According to PBEsol ΔSCF on r2SCAN+rVV10 geometries, a C atom (in C4H12NO3Si; bonded to 3 H and Si; one of 2 alike) of the adsorbed product of the step O-SiMe2(NMe2)* + O3 → O-SiMe2(NMeCH2-OOOH)* (earlier: SiMe2(NMe2)2 binds at O-H and loses NMe2 as HNMe2) on (101) surface of α-cristobalite SiO2 with a single-silanol density of 4.9 nm⁻² (adsorbed at a surface density of 0.61 × 10¹⁴ per cm²) (remark: not checked against measurements; the product may have lower forms) has a core-level C 1s binding-energy shift (relative to C bonded to 3 H and Si in gaseous SiMe2(NMe2)2) of 0.19 eV.
According to RPBE ΔSCF on r2SCAN+rVV10 geometries, a C atom (in C7H9; bonded to H and 2 C, and to Ru of the surface; C-C 1.46 Å, C-surface Ru 2.15 Å) of the adsorbed product of the step Ru(EtCp)2 → Ru(EtCp)* + EtCp* on (2×2)-O/Ru(0001) (0.25 ML, hcp hollow) (adsorbed at a surface density of 0.99 × 10¹⁴ per cm²) (remark: not checked against measurements; the product may have lower forms) has a core-level C 1s binding-energy shift (relative to C bonded to H, 2 C and Ru in gaseous Ru(EtCp)2, 1.43, 1.43 and 2.18 Å from its heavy neighbours, after adding the adsorbate-free surface's work function) of -0.96 eV.
According to r2SCAN ΔSCF on r2SCAN+rVV10 geometries, a C atom (bonded to 3 H and C) of intact adsorbed BuOH on amorphous HfO2 with 6.7 OH groups/nm² (adsorbed at a surface density of 0.84 × 10¹⁴ per cm²) (remark: not checked against measurements; one small patch, and a learned potential made the glass) has a core-level C 1s binding-energy shift (relative to C bonded to 3 H and C in gaseous BuOH) of -0.88 eV, an initial-state part of the C 1s shift (relative to C bonded to 3 H and C in gaseous BuOH) of 0.44 eV and a final-state (screening) part of the C 1s shift (relative to C bonded to 3 H and C in gaseous BuOH) of -1.32 eV.
At the r2SCAN ΔSCF on r2SCAN+rVV10 geometries level, a C atom (in C2H6Al; bonded to 3 H and Al; one of 2 alike) of reacted AlMe3 (split into C2H6Al (on Si) and CH3 (on Si)) on Si(100)-p(2×2) (clean, buckled dimers) (adsorbed at a surface density of 0.85 × 10¹⁴ per cm²) (remark: not checked against measurements; other products may be lower) shows a core-level C 1s binding-energy shift (relative to C bonded to 3 H and Al in gaseous AlMe3) of -1.39 eV, an initial-state part of the C 1s shift (relative to C bonded to 3 H and Al in gaseous AlMe3) of 0.32 eV and a final-state (screening) part of the C 1s shift (relative to C bonded to 3 H and Al in gaseous AlMe3) of -1.71 eV.